Formula	Case	Method	me* [mₑ]
aluminum nitride	+1.5% biaxial strain in the (0001) plane	PBE	0.29